Q: What does r2SCAN with a full core hole give for an O atom (neighbours Ga at 1.91 Å (which has 5 O), Zn at 2.01 Å (4 O), Zn at 2.03 Å (4 O), Zn at 2.19 Å (5 O)) in InGaZnO4 in a low-density amorphous state at 5.53 g/cm³ (defect-free, quenched sample 5, 1 eV broadening, energy scale calibrated to ZnO's measured peak) (remark: not checked against measurements; a learned potential made the glass)?
A: The O K-edge absorption intensity at the top of peak 1 of 4 (as a cross section) is 1.15 Mb, the O K-edge XAS intensity at the top of peak 2 of 4 (as a cross section) is 0.96 Mb, the O K-edge absorption cross section at the 3rd of 4 peaks is 0.53 Mb and the O K-edge NEXAFS peak height (absolute cross section, 4th of 4 peaks) is 0.40 Mb.

Q: What does harmonic transition-state theory on RPBE//rev-vdW-DF2 give for the dissociation step C2(a) → 2 C(a) on CoAl(110) with an outermost layer of Al and Co atoms (remark: the saddle has no imaginary mode on a rigid slab; the surface itself rearranges)?
A: The log₁₀(k_−1/s⁻¹), reverse step, per site with θ = 1 for each reacting adsorbate, T = 300 °C is -1.7.

Q: What does HSE06-D3(BJ)//r2SCAN+rVV10 with a CCSD(T) cluster correction give for the etch step (*N)2(*NH)SiF + HF(g) + H2O(g) → (*N)(*NH)SiF2 + *NH + H2O(g) (HF breaking the Si-N back bond (to *N), with H2O as the proton's relay) on β-phase Si3N4 (0001) surface functionalized with fluorine at 6.0 atoms/nm² and NH at 6.0 groups/nm² (1.50 nm² cell) (remark: not checked against measurements; a better way to the gas may need less)?
A: The energy required to desorb the volatile reaction product is 0.39 eV.

Task: estimate the r²SCAN result for a Ga atom (bonded to 4 O at 1.83 to 1.92 Å) in amorphous indium gallium oxide with an atomic In:Ga ratio of 1:5 (defect-free, quenched sample 7) (remark: such values missed their lab check; a learned potential made the glass).
Answer: ⁷¹Ga quadrupolar coupling constant C_Q 19.7 MHz and EFG tensor asymmetry 0.36

Q: What does rev-vdW-DF2 give for an ordered monolayer of the amine C12H27N (R-NH2 → RNH2*, R = dodecyl) on bare AlN(10-10) (3.24 molecules per nm², 1 per cell) (remark: not checked against measurements; protons moved, so the layer isn't quite the equation's product)?
A: The average reaction energy per adsorbate (uncoated surface and gas as reference, negative = favourable) is -3.38 eV and the area-normalized reaction energy with respect to the uncoated substrate and the vapor (negative values favorable) is -11.0 eV/nm².

Q: What does PBEsol on HSE06 geometries give for F on N's site next to Zn on Ga's site in wurtzite GaN (space group P63mc) (charge 0, spin 1/2, about C1 symmetry, nucleus: Ga with 4 N at 1.94 to 1.95 Å, 3.16 Å from the atom with the most spin) (remark: this charge is never the stable one; the isotropic part lacks core polarization)?
A: The Fermi contact term for ⁶⁹Ga is 89.3 MHz and the anisotropic part (A∥ − a_iso)/2 of the ⁶⁹Ga hyperfine interaction is 2.95 MHz.

Task: estimate the DD-r2SCAN result for the S-Y pair (S_{O}–Y_{Hf}) in monoclinic hafnium dioxide (space group P21/c) (in its lowest form at each charge) (remark: not checked against measurements).
Answer: relaxation volume for q = -1, EF at the VBM 9.5 Å3, relaxation volume (charge state -1, electron reservoir at the CBM) 8.3 Å3, biaxial strain coefficient of the formation energy ((001) plane, tensile strain positive) in charge state -1, Fermi energy at the valence-band maximum -442 meV/% and formation energy strain slope, uniaxial tension ∥ [100], q = -1, EF − E_VBM = 0 -83 meV/%

Q: What does r²SCAN give for Mn_Al at the (110) APB in IrAl (space group Pm-3m) (with a shift of 1/2[1-11], after sliding sideways from the ideal structure)?
A: The m_Mn at the fault-plane nearest site is 3.67 μB and the m_Mn away from the fault (bulk-like site) is 3.82 μB.

Task: estimate the RPBE//rev-vdW-DF2 result for the reaction HCOOH* + F* → HCOO* + HF* on Ir(211) precovered with 12.8 F per nm² (1.09 nm² cell) (remark: the layer rearranges into a higher form than its reference, and a lower one may exist; it binds differently on the clean surface; the clean surface's value is doubtful).
Answer: change in transition-state energy from the clean surface, with both energies relative to the gas 2.39 eV

Q: What does PBEsol ΔSCF on r2SCAN+rVV10 geometries give for an O atom (bonded to C) of intact adsorbed Co(CO)3(NO) on clean Ru(0001) (coverage 0.99 per nm²) (remark: not checked against measurements; partly dissociated, with a bond stretched by over 18%; a charge-transfer final state, so the main line may lie higher)?
A: The ΔBE(O 1s) vs. O bonded to C in Co(CO)3(NO)(g) (adsorbate-free surface work function Φ added) is -2.47 eV.

Task: estimate the GGA-PBEsol result for the band of the C-C stretch of CH3 bonded to C (mixed with the Si-O stretch of O bonded to C and Si; O-C stretch of CH2 bonded to C and O; one mode per cell) at the reacting site after the step O-H* + SiMe3(OEt) → O-SiMe2(OEt)* + CH4 on α-cristobalite SiO2(101) with 4.9 single silanols per nm² (1.6 nm² cell) (remark: such values missed their lab check in r2SCAN+rVV10; the product may have lower forms).
Answer: ν̃_harm 921 1/cm

Task: estimate the r²SCAN result for the S-Li pair (S_{O}–Li_{i}) in monoclinic gallia (charge +1, on the O site with 3 Ga at 1.84 to 1.94 Å).
Answer: Bader partial charge q on one oxygen atom lying 1.8 Å from the defect center -1.33 e, Bader partial charge q on one oxygen atom lying 2.0 Å from the defect center -1.35 e, Bader partial charge q on one gallium atom lying 2.2 Å from the defect center 1.89 e, Bader partial charge q on one gallium atom lying 2.3 Å from the defect center 1.89 e, Bader partial charge q on one oxygen atom lying 2.5 Å from the defect center -1.31 e and Bader partial charge q on one gallium atom lying 2.6 Å from the defect center 1.88 e

Q: What does r²SCAN give for an O atom (neighbours Zn at 1.97 Å (which has 4 O), In at 2.07 Å (6 O), In at 2.14 Å (5 O); 2.97 Å from the defect) at interstitial H (charge -1; as H on metal; nearest metals In at 1.8 Å, In at 1.9 Å, In at 3.0 Å, In at 3.5 Å and Zn at 3.6 Å) in amorphous indium zinc oxide with an atomic In:Zn ratio of 5:1 (remark: not checked against measurements; a learned potential made the glass; usually not the lowest form at this charge; without the cell's charged background, about 0.2 eV higher per unit of positive charge; with the core hole its sign may differ)?
A: The O 1s BE shift (initial state only) vs. mean O BE of the defect-free film is -0.12 eV and the defect-induced initial-state shift in the O 1s binding energy of the same atom is -0.38 eV.

Q: What does RPBE give for F diffusion along the Σ3 (110) twist grain boundary in bcc W (remark: the same calculation in r2SCAN missed its lab check)?
A: The F_i migration barrier, [1-12] direction is 0.65 eV and the F_i migration barrier, [1-1-1] direction is 0.70 eV.

Task: estimate the r2SCAN+rVV10 result for the antipolar Pbca polymorph of ZrO2 containing 6.25% yttrium in its cation sublattice and 3.12% hydrogen in its anion sublattice (stress-free, one quasi-random Zr30Y2O62H2 cell).
Answer: cell volume divided by the number of cation sites 33.91 Å3

Q: What does dielectric-dependent range-separated hybrid r2SCAN give for intralayer interstitial Mn in free-standing monolayer MoTe2 (2H phase)?
A: The equilibrium charge state at midgap is 0.00 e, the largest stable q (signed) is 1 e and the most negative thermodynamically stable charge is -1 e.

Q: What does r²SCAN give for V_O + 2 H near the m-HfO2(001)/a-SiO2 interface (5.9 Å into the monoclinic HfO2 from interface 1) (remark: one site in one model; its depth differs with its charge; not checked against measurements)?
A: The total binding energy with respect to 2 isolated H atoms (positive = stable), with the charge state held at +2 is 6.18 eV, the total binding energy with respect to 2 isolated H atoms (positive = stable), with the charge state held at +1 is 4.67 eV, the total binding energy with respect to 2 isolated H atoms (positive = stable), with the charge state held at 0 is 5.72 eV, the total binding energy with respect to 2 isolated H atoms (positive = stable), with the charge state held at -1 is 5.72 eV, the total binding energy with respect to 2 isolated H atoms (positive = stable), with the charge state held at -2 is 6.02 eV and the binding energy (positive if bound) relative to 2 free H atoms (Fermi level at mid-gap of monoclinic HfO2) is 6.18 eV.

Q: What does ωB97M-V/SMD//B3LYP-D4 give for the second transition state for Al–N bond cleavage in AlCl2(H2O)-NH2 (AlN cluster model) by HCl in aqueous solution (3 further explicit waters, etchant at 1 mol/L, its parts already together, a path on which the metal first binds the new group; at this point: Al-N breaks and H transfer)?
A: The Wiberg bond index (WBI) for the Al-N bond to the departing group is 0.11, the partial charge on the central Al from IAO population analysis is 1.06 e and the q_IAO(leaving N) is -0.83 e.

Task: estimate the rev-vdW-DF2 result for adsorbed CH3CCH2 on Al-terminated NiAl(100) (remark: this method missed its lab check).
Answer: formation energy with CH4(g) and H2(g) as reference states 1.78 eV

Q: What does LAK ΔSCF on r2SCAN geometries give for a Zn atom (with a share of the trapped electrons; neighbours O at 1.93, 2.06 and 2.09 Å; nearest metal Ga at 2.47 Å; 1.67 Å from the defect) at an O vacancy holding one H (charge -1; as H on metal; the missing O was bonded to 1 Ga and 3 Zn; nearest metals Zn at 1.7 Å, Ga at 1.8 Å, Zn at 2.1 Å, Zn at 2.1 Å and Ga at 3.4 Å) in a-In–Ga–Zn–O with cation ratio In:Ga:Zn = 1:3:6 (remark: not checked against measurements; a learned potential made the glass; it may ionize in a larger cell; metals trap two of the electrons, and in HSE06 such forms are almost never as stable as charge +1; without the cell's charged background, about 0.2 eV higher per unit of positive charge)?
A: The Zn 2p core-level binding energy shift relative to the Zn average in the defect-free film is -0.28 eV.

Q: What does r²SCAN give for Al3Sc (scandium trialuminide) (space group Pm-3m) (L12 structure, under a constant hydrostatic pressure of 8 GPa, in tension along [100], other stresses relaxed, stress and strain counted from the hydrostatic state)?
A: The d(Al–Al) (most elongated Al–Al bond, tensile strain ε = 12.5%) is 2.973 Å and the d(Al–Al) (most elongated Al–Al bond, tensile strain ε = 15%) is 3.004 Å.

Task: estimate the rev-vdW-DF2 result for the reaction SiOC(CH3)(CHC(CH3)(O))* → acac* + Si* on Co/Si-terminated CoSi2(110) (acac: acetylacetonate) (remark: this method missed its lab check).
Answer: activation energy (Ea) relative to the adsorbed reactant state 0.35 eV

Q: What does rev-vdW-DF2 give for H₁ on bare wurtzite ZnO(10-10) (remark: not checked against measurements)?
A: The adatom binding energy relative to the free atom (negative = bound) is -2.607 eV.

Q: What does ωB97M-V//ωB97X-D3(BJ) give for the gas-phase reaction MoH2Cp2 + HOSiH2OSiH2OH → MoH(OSiH2OSiH2OH)Cp2 + H2 (path: direct proton transfer from the second OH; second reactant: a molecular model of a pair of neighbouring silanols; surface modeled: silica)?
A: The κ_Eckart (highest TS, 100 °C) is 1.3, the κ_Eckart (highest TS, 200 °C) is 1.2, the κ_Eckart (highest TS, 300 °C) is 1.1 and the κ_Eckart (highest TS, 400 °C) is 1.1.